{"formula": "3C-silicon carbide", "sg": "#216", "case": "substitutional gold impurity at the carbon site (Au(C)), charge +2, 1 unpaired electron, no free-carrier scattering, 1e20 defects/cm³, 300 K, relaxation-time approximation", "xc": "r²SCAN + T-matrix and Boltzmann transport", "remark": "this method missed its lab check on dopants that give free carriers; the defect's scattering is probably a little low; leaves out scattering by the defect's spin or reorientation; may not be converged in the phonon mesh; rough, as its electronic state depends on the k-points; its structure depends on the supercell's size", "phonon frequency (below which 50% of the heat is carried) [THz]": 5.9, "phonon mean free path (below which 50% of the heat is carried) [nm]": 110}
{"formula": "zinc-blende Ge0.5Si0.5", "case": "platinum at an interstitial site (Pt(i)), ordered model, neutral, 1e20 defects/cm³, 300 K, relaxation-time approximation", "xc": "HSE06 (partly with r²SCAN force constants) + T-matrix and Boltzmann transport", "remark": "the same calculation in r2SCAN missed its lab check; may not be converged in the phonon mesh; from a small supercell, whose images affect the defect strongly; the real, disordered material conducts heat much less well; rough, as an atom is too loosely held to be harmonic", "phonon frequency (below which 50% of the heat is carried) [THz]": 1.5, "phonon mean free path (below which 50% of the heat is carried) [nm]": 150}
{"formula": "carbon", "sg": "#227", "case": "tungsten at a substitutional site (W(C)), charge -1, 1 unpaired electron, no free-carrier scattering, 1e20 defects/cm³, 300 K, relaxation-time approximation", "xc": "PBEsol (partly with r²SCAN force constants) + T-matrix and Boltzmann transport", "remark": "the same calculation in r2SCAN missed its lab check on dopants that give free carriers; leaves out scattering by the defect's spin or reorientation; rough, as its electronic state depends on the k-points; rough, as its distortion may be an artifact of one k-point; the force constants are rough; sensitive to a small gap between the defect's levels", "phonon frequency (below which 50% of the heat is carried) [THz]": 14, "phonon mean free path (below which 50% of the heat is carried) [nm]": 88}
{"formula": "ZnInGaO4", "sg": "R3m", "case": "Mn on Ga's site, ordered model, neutral, 4 unpaired electrons, 1e20 defects/cm³, 300 K, relaxation-time approximation", "xc": "HSE06 (partly with r²SCAN force constants) + T-matrix and Boltzmann transport", "remark": "the same calculation in r2SCAN missed its lab check; leaves out scattering by the defect's spin or reorientation; the real, disordered material conducts heat much less well", "phonon frequency (below which 50% of the heat is carried) [THz]": 1.9, "phonon mean free path (below which 50% of the heat is carried) [nm]": 150}
{"formula": "zinc-blende GaAs", "sg": "F-43m", "case": "Ir on Ga's site, charge +1, 1 unpaired electron, no free-carrier scattering, 1e20 defects/cm³, 300 K, relaxation-time approximation", "xc": "r²SCAN + T-matrix and Boltzmann transport", "remark": "this method missed its lab check on dopants that give free carriers; the defect's scattering is probably a little low; leaves out scattering by the defect's spin or reorientation; rough, as its electronic state depends on the k-points", "phonon frequency (below which 50% of the heat is carried) [THz]": 2.3, "phonon mean free path (below which 50% of the heat is carried) [nm]": 60}
{"formula": "boron nitride", "sg": "#216", "case": "iron at an interstitial site (Fe(i)), charge -1, 1 unpaired electron, no free-carrier scattering, 1e20 defects/cm³, 300 K, relaxation-time approximation", "xc": "HSE06 (partly with r²SCAN force constants) + T-matrix and Boltzmann transport", "remark": "the same calculation in r2SCAN missed its lab check on dopants that give free carriers; the defect's scattering is probably a little low; leaves out scattering by the defect's spin or reorientation; may not be converged in the phonon mesh; from a small supercell, whose images affect the defect strongly", "phonon frequency (below which 50% of the heat is carried) [THz]": 6.1, "phonon mean free path (below which 50% of the heat is carried) [nm]": 190}
{"formula": "wurtzite zinc oxide", "case": "nitrogen at an interstitial site (N(i)), charge +1, 2 unpaired electrons, no free-carrier scattering, 1e20 defects/cm³, 300 K, relaxation-time approximation", "xc": "r²SCAN + T-matrix and Boltzmann transport", "remark": "this method missed its lab check on dopants that give free carriers; the defect's scattering is probably a little low; leaves out scattering by the defect's spin or reorientation; rough, as an atom is too loosely held to be harmonic", "phonon frequency (below which 50% of the heat is carried) [THz]": 1.9, "phonon mean free path (below which 50% of the heat is carried) [nm]": 130}
{"formula": "magnesium oxide", "sg": "#225", "case": "carbon at an interstitial site (C(i)), charge +4, no free-carrier scattering, 1e20 defects/cm³, 300 K, relaxation-time approximation", "xc": "PBEsol (partly with r²SCAN force constants) + T-matrix and Boltzmann transport", "remark": "the same calculation in r2SCAN missed its lab check on dopants that give free carriers; the defect's scattering is probably a little low", "phonon frequency (below which 50% of the heat is carried) [THz]": 5.0, "phonon mean free path (below which 50% of the heat is carried) [nm]": 28}
{"formula": "zinc-blende boron phosphide", "case": "copper substitutional on boron, charge -2, no free-carrier scattering, 1e20 defects/cm³, 300 K, relaxation-time approximation", "xc": "HSE06 (partly with r²SCAN force constants) + T-matrix and Boltzmann transport", "remark": "the same calculation in r2SCAN missed its lab check on dopants that give free carriers; from a small supercell, whose images affect the defect strongly", "phonon frequency (below which 50% of the heat is carried) [THz]": 2.9, "phonon mean free path (below which 50% of the heat is carried) [nm]": 610}
{"formula": "α-alumina", "sg": "#167", "case": "copper at an interstitial site (Cu(i)), charge +2, 1 unpaired electron, no free-carrier scattering, 1e20 defects/cm³, 300 K, relaxation-time approximation", "xc": "r²SCAN + T-matrix and Boltzmann transport", "remark": "this method missed its lab check on dopants that give free carriers; the defect's scattering is probably a little low; leaves out scattering by the defect's spin or reorientation", "phonon frequency (below which 50% of the heat is carried) [THz]": 5.3, "phonon mean free path (below which 50% of the heat is carried) [nm]": 29}
{"formula": "cubic boron arsenide", "sg": "#216", "case": "substitutional nickel impurity at the boron site (Ni(B)), charge +1, no free-carrier scattering, 1e20 defects/cm³, 300 K, relaxation-time approximation", "xc": "PBEsol (partly with r²SCAN force constants) + T-matrix and Boltzmann transport", "remark": "the same calculation in r2SCAN missed its lab check on dopants that give free carriers; rough, as its electronic state depends on the k-points; the force constants are rough; sensitive to a small gap between the defect's levels", "phonon frequency (below which 50% of the heat is carried) [THz]": 4.1, "phonon mean free path (below which 50% of the heat is carried) [nm]": 110}
{"formula": "tetragonal rutile tin dioxide", "case": "substitutional beryllium impurity at the tin site (Be(Sn)), charge -2, Be relaxed off the site, no free-carrier scattering, 1e20 defects/cm³, 300 K, relaxation-time approximation", "xc": "r²SCAN + T-matrix and Boltzmann transport", "remark": "this method missed its lab check on dopants that give free carriers; the defect's scattering is probably a little low", "phonon frequency (below which 50% of the heat is carried) [THz]": 2.3, "phonon mean free path (below which 50% of the heat is carried) [nm]": 67}
{"formula": "monoclinic gallium oxide", "case": "substitutional silicon impurity at the oxygen site (Si(O)), threefold (two tetrahedral Ga neighbors) O site, neutral, Si relaxed off the site, 1e20 defects/cm³, 300 K, relaxation-time approximation", "xc": "r²SCAN + T-matrix and Boltzmann transport", "remark": "this method missed its lab check", "phonon frequency (below which 50% of the heat is carried) [THz]": 2.0, "phonon mean free path (below which 50% of the heat is carried) [nm]": 96}
{"formula": "zinc-blende gallium antimonide", "sg": "#216", "case": "aluminum at an interstitial site (Al(i)), charge +1, no free-carrier scattering, 1e20 defects/cm³, 300 K, relaxation-time approximation", "xc": "PBEsol (partly with r²SCAN force constants) + T-matrix and Boltzmann transport", "remark": "the same calculation in r2SCAN missed its lab check on dopants that give free carriers; the defect's scattering is probably a little low; from a small supercell, whose images affect the defect strongly; the host's gap nearly or wholly closes in this functional", "phonon frequency (below which 50% of the heat is carried) [THz]": 0.96, "phonon mean free path (below which 50% of the heat is carried) [nm]": 480}
{"formula": "w-aluminum nitride", "case": "substitutional titanium impurity at the aluminum site (Ti(Al)), charge -1, 2 unpaired electrons, no free-carrier scattering, 1e20 defects/cm³, 300 K, relaxation-time approximation", "xc": "PBEsol (partly with r²SCAN force constants) + T-matrix and Boltzmann transport", "remark": "the same calculation in r2SCAN missed its lab check on dopants that give free carriers; the defect's scattering is probably a little low; leaves out scattering by the defect's spin or reorientation", "phonon frequency (below which 50% of the heat is carried) [THz]": 3.2, "phonon mean free path (below which 50% of the heat is carried) [nm]": 380}
{"formula": "zinc-blende aluminum phosphide", "sg": "#216", "case": "substitutional iron impurity at the aluminum site (Fe(Al)), neutral, 5 unpaired electrons, 1e20 defects/cm³, 300 K, relaxation-time approximation", "xc": "PBEsol (partly with r²SCAN force constants) + T-matrix and Boltzmann transport", "remark": "the same calculation in r2SCAN missed its lab check; leaves out scattering by the defect's spin or reorientation", "phonon frequency (below which 50% of the heat is carried) [THz]": 2.2, "phonon mean free path (below which 50% of the heat is carried) [nm]": 300}
{"formula": "zinc-blende ZnSe", "sg": "#216", "case": "V_Se, charge +2, no free-carrier scattering, 1e20 defects/cm³, 300 K, relaxation-time approximation", "xc": "HSE06 (partly with r²SCAN force constants) + T-matrix and Boltzmann transport", "remark": "the same calculation in r2SCAN missed its lab check on dopants that give free carriers; the defect's scattering is probably a little low; a lower structure may have been missed; this charge state may not be the stable one", "phonon frequency (below which 50% of the heat is carried) [THz]": 1.1, "phonon mean free path (below which 50% of the heat is carried) [nm]": 100}
{"formula": "bixbyite In2O3", "sg": "Ia-3", "case": "Li on In's site, C2-symmetric In site, charge +1, 1 unpaired electron, no free-carrier scattering, 1e20 defects/cm³, 300 K, relaxation-time approximation", "xc": "HSE06 (partly with r²SCAN force constants) + T-matrix and Boltzmann transport", "remark": "the same calculation in r2SCAN missed its lab check on dopants that give free carriers; the defect's scattering is probably a little low; leaves out scattering by the defect's spin or reorientation; rough, as an atom is too loosely held to be harmonic", "phonon frequency (below which 50% of the heat is carried) [THz]": 1.2, "phonon mean free path (below which 50% of the heat is carried) [nm]": 160}
{"formula": "wurtzite gallium nitride", "case": "substitutional gold impurity at the gallium site (Au(Ga)), charge -2, no free-carrier scattering, 1e20 defects/cm³, 300 K, relaxation-time approximation", "xc": "PBEsol (partly with r²SCAN force constants) + T-matrix and Boltzmann transport", "remark": "the same calculation in r2SCAN missed its lab check on dopants that give free carriers; the defect's scattering is probably a little low; from a small supercell, whose images affect the defect strongly; rough, as an atom is too loosely held to be harmonic", "phonon frequency (below which 50% of the heat is carried) [THz]": 3.5, "phonon mean free path (below which 50% of the heat is carried) [nm]": 98}